orthorhombic MgSbAs (I2₁2₁2₁, #24) was studied in HSE06, where its V/N equals 27.1 A^3/atom.

hexagonal ScZrS₂ (P6₃/mmc, #194) was studied in isotropic Eliashberg theory in r2SCAN, where its superconducting transition temperature from isotropic Eliashberg theory equals 0.0 K.

orthorhombic NbOF₃ (Imm2, #44) was studied in r2SCAN+rVV10, where its V/N equals 12.8 A^3/atom.

Within r2SCAN+rVV10, AgHgSI (Pna21) is found to have a formation energy from the elements of -0.26 eV atom⁻¹.

rhombohedral Sr₂Ag₂I (R-3m, #166) was studied in r2SCAN+rVV10, where its calculated electronic band gap equals 0.00 eV.

Within r2SCAN, triclinic Sr₆C₂₀P₃ (P-1, #2) is found to have a V/N of 15.5 A^3/atom.

Nb4WRe2Ru (I4/mmm) was studied in r2SCAN, for the best-conducting or the mean polarisation, where its lowest plasmon energy for the most conductive or the average polarisation equals 14.56 eV.

Within r2SCAN, rhombohedral RhP₃ (R-3c, #167) is found to have a V/N of 14.9 A^3/atom.

Within PBEsol, harmonic, tetragonal TaBe₂B₂ (I4/mmm, #139) is found to have a lowest zone-centre optic phonon wavenumber calculated with PBEsol (negative when imaginary) of 338 cm^-1, a highest zone-centre vibrational frequency in PBEsol neglecting LO–TO splitting of 826 cm^-1, a PBEsol frequency of the softest cell-doubling mode (negative values denote imaginary modes) of 110 cm^-1, a largest imaginary phonon frequency from PBEsol (shown as negative, 0 if none) of 0 cm^-1, an ω_max (PBEsol phonons) of 826 cm^-1 and a mean vibrational frequency calculated with the PBEsol functional of 479 cm^-1.

Within r2SCAN, from the optical spectrum, hexagonal Ta₂WB₆ (P6/mmm, #191) is found to have a free-carrier plasma frequency ωp of 7.27 eV.

Within r2SCAN+rVV10, tetragonal BaMg₂PbSn (P4/nmm, #129) is found to have a magnetic moment per atom of 0.00 μ_B/atom.

Within Boltzmann equation in PET-MAD, on a structure that the potential relaxed and DFT didn't, tetragonal BePdS₂ (P4₂/mmc, #131) (temperature: 300) is found to have an average lattice thermal conductivity at 300 K from the Boltzmann transport equation with a machine-learned potential of 45.34 W m-1 K-1, a MLIP-BTE lattice thermal conductivity κL in the best-conducting direction at 300 K of 55.58 W m-1 K-1, a lattice contribution to the thermal conductivity at 300 K, minimized over direction (Boltzmann equation, ML interatomic potential) of 24.86 W m-1 K-1, a MLIP-based Boltzmann-transport lattice thermal conductivity anisotropy (highest/lowest direction) at 300 K of 2.24, an average isotopically pure lattice thermal conductivity at 300 K (BTE, machine-learning potential) of 50.38 W m-1 K-1 and an average phonon linewidth-to-frequency ratio at 300 K from the Boltzmann transport equation with a machine-learned interatomic potential of 0.5 %.

Within r2SCAN, Ir2Be2B (P4/nmm) is found to have a calculated electronic band gap of 0.00 eV.

Within r2SCAN+rVV10, tetragonal Na₂BaP₂ (I4/mmm, #139) is found to have a V/N of 24.4 A^3/atom.

monoclinic Ba₅O₄(O₂) (Cm, #8) was studied in r2SCAN, where its formation energy from the elements equals -2.56 eV atom⁻¹.

As measured, Ge2Sb2Te5 (P-3m1) has an optical gap of 0.5 eV (hexagonal). hexagonal Ge2Sb2Te5 (P-3m1) was studied in HSE06, where its calculated smallest direct band-gap energy Eg,dir equals 0.47 eV and its calculated Eg^SOC equals 0.11 eV.